Calculated properties

With SOGGA, we obtain for a 2D sheet of Sn2Ti2ZrS10 [C2/m] (1 layer thick) an EA of 5.8 eV.
Calculations on the AgBaSb(100) surface [I41md] (thickness t = 4.7 Å) with GAM yield an EA of 2.0 eV.
Calculations on a 2D sheet of GaBNP [C2/m] (1 layer thick) with HISS+SOC yield an EA of 3.6 eV.
Calculations on the (010) surface of RaCoN3 [C2/m] (4.5 Å film) with HISS yield an EA of 1.6 eV.